We ran r2SCAN on the η-UO3 (100) surface (slab thickness = 10.4 Å) and found that its electron affinity (EA) is 5.26 eV.
When the (001) surface of SiSn (P4322) (11.9 Å film, hydrogen-capped) is calculated with PBEsol, the electron affinity (EA) is 3.85 eV.
We ran LDA on a 2D sheet of Sc2SbAsSTe5 (remark: doubtful) and found that its electron affinity (EA) is 4.93 eV.
When the Hg3ZnSe2Te2 (11-20) surface (R3m) (slab thickness = 8.8 Å) is calculated with GAM, the electron affinity (EA) is 4.21 eV.
We ran MS1 on the (010) surface of Mg2Zn2Se3Te (Cm) (4.2 Å film) and found that its electron affinity (EA) is 2.93 eV.
We ran HSE06+D3(BJ) on a 2D sheet of CaSn2S5 (calcium tin sulfide) (Pmmn) (3 monolayers) and found that its electron affinity (EA) is 4.73 eV.
We ran r²SCAN+rVV10+SOC on the (110) surface of Sn2GeSi (I-42d) (6.4 Å film, hydrogen-capped) and found that its electron affinity (EA) is 3.32 eV.
When the Pb5SSe2Te2 (010) surface (I4mm) (slab thickness = 9.3 Å) is calculated with r2SCAN, the electron affinity (EA) is 3.63 eV.
We ran optPBE-vdW on a 2D sheet of Ta2W2MoS10 (tantalum tungsten molybdenum sulfide) and found that its electron affinity (EA) is 5.75 eV.
When the (010) facet of VO2 (vanadium oxide) (Cmcm) (slab thickness = 10.4 Å) is calculated with HSE06, the electron affinity (EA) is 3.20 eV.
When a 2D sheet of WMoS2Te2 (Pm) (2 monolayers) is calculated with rVV10 (remark: doubtful), the electron affinity (EA) is 5.24 eV.
When the Sc2SbBi (010) surface (Pbcm) (slab thickness = 3.6 Å) is calculated with PBEsol, the electron affinity (EA) is 4.79 eV.
We ran sX-LDA on the AcAt3 (0001) surface (P63/m) (slab thickness = 9.8 Å) and found that its electron affinity (EA) is 3.15 eV.
We ran r²SCAN+D4 on the (110) facet of LaCu2F6 (lanthanum copper fluoride) (C2/m) (slab thickness = 7.4 Å) and found that its electron affinity (EA) is 4.82 eV.
We ran PBEsol on the ordered Ga0.6Al0.4P (100) surface (C2) (slab thickness = 17.2 Å) and found that its electron affinity (EA) is 3.92 eV.
When the (100) facet of Cs2AuMnBr6 (cesium gold manganese bromide) (I4/mmm) (slab thickness = 7.7 Å) is calculated with PBEsol, the electron affinity (EA) is 4.91 eV.
When a 2D sheet of AuTlBr4 (gold thallium bromide) (C2/m) (4 monolayers) is calculated with SG4, the electron affinity (EA) is 5.69 eV.
We ran optPBE-vdW on S on the O site (S_O) (3-fold site) in a sheet of MnTeMoO6 (substitution level 1/24) (remark: not the ground state; doubtful) and found that its electron affinity (EA) is 5.04 eV.
When a sheet of ZrPtSe2Te2 (Cm) (1 layer) is calculated with rev-vdW-DF2 (remark: doubtful), the electron affinity (EA) is 4.86 eV.
When the (010) surface of KO3I (P21/m) (6.4 Å film) is calculated with PBEsol, the electron affinity (EA) is 2.64 eV.
We ran PBEsol+D3 on the (100) surface of MgCu2GeSe4 (I-42m) (8.6 Å film) and found that its electron affinity (EA) is 4.32 eV.
We ran rVV10 on a 2D sheet of ScSb5Se6Te3 (Cm) (layer number N = 1) (remark: doubtful) and found that its electron affinity (EA) is 4.14 eV.
When the Li2EuGeS4 (100) surface (I-42m) (slab thickness = 9.7 Å) is calculated with HISS, the electron affinity (EA) is 3.95 eV.
When the (11-20) facet of BaAlSnH (barium aluminum tin hydride) (P3m1) (slab thickness = 9.1 Å) is calculated with LDA, the electron affinity (EA) is 3.62 eV.